DFT results

crystal, case, theory, remark, result
"amorphous SiO2 surface with OSiMe3 and OH coverages of 2.1 and 2.1 nm⁻², respectively", "etch step (*O)3Si(OH) + HF(g) → (*O)3SiF + H2O(g) (HF replacing OH), at the Si atom initially coordinated to four O atoms at 1.60, 1.61, 1.62 and 1.65 Å, breaking the 1.62 Å bond, 1.45 nm² supercell", rev-vdW-DF2//r2SCAN+rVV10, r2SCAN+rVV10 missed its lab check on barriers; one patch of a glass that a learned potential made; one site of one small amorphous model, barrier height ΔE‡ above the adsorbed pre-reaction complex 1.06 eV; E(TS) − E(separated reactants) 0.57 eV; energy barrier for the back reaction from the adsorbed product complex 1.21 eV
Si(111) with each surface Si atom capped by one hydrogen atom, "reaction Si-H* + AlMe2(OiPr) → Si-AlMe(OiPr)* + CH4 (ligand exchange on a hydrogen-ended surface), calculated in a cell of 1.15 square nanometers", HSE06-D3(BJ)//r2SCAN+rVV10, not checked against measurements, "intrinsic activation energy (adsorbed state to transition state) 1.17 eV; ΔE‡ relative to separated reactants 0.54 eV; back-reaction barrier from the surface-bound products 1.60 eV; overall Ea (max. rise from any state to a later state, incl. desorption) 1.17 eV"